Q: What does r2SCAN on r2SCAN+rVV10 geometries give for a surface O atom (bonded to H and 3 Hf; donating an H bond to Cl; 2.5 Å below the adsorbate-free surface's top heavy atom) beside intact adsorbed SiMeCl3 on a-HfO$_{2}$ (6.7 OH/nm²) (at a coverage of 0.84/nm²) (remark: one small patch, and a learned potential made the glass; at best metastable, as a reacted form is lower; a bond of the surface opens)?
A: The ground-state partial charge on O from Bader analysis is -1.38 e and the Bader charge of O with the core hole (hole charge included) is -0.89 e.

Task: estimate the r2SCAN on r2SCAN+rVV10 geometries result for a surface O atom (bonded to H and Si, and to Mo of the adsorbate; donating an H bond to O; 0.1 Å below the adsorbate-free surface's top heavy atom) beside intact adsorbed MoCl5 on amorphous SiO2 with 4.1 OH per nm² (coverage 0.69 per nm²) (remark: one small patch, and a learned potential made the glass; the surface is metastable, as it has a lower form).
Answer: ground-state partial charge on O from Bader analysis -1.49 e and Bader charge of O with the core hole (hole charge included) -0.90 e

Task: estimate the r2SCAN on r2SCAN+rVV10 geometries result for a surface O atom (bonded to H and 3 La; donating an H bond to S; 0.7 Å below the adsorbate-free surface's top heavy atom) beside reacted H2S (split into SH (on La) and H (on O)) on hydroxylated hexagonal La2O3(0001), with 10.0 OH per nm² (coverage 0.83 per nm²) (remark: one of several forms of this termination; the surface is metastable, as it has a lower form; other products may be lower).
Answer: ground-state partial charge on O from Bader analysis -1.40 e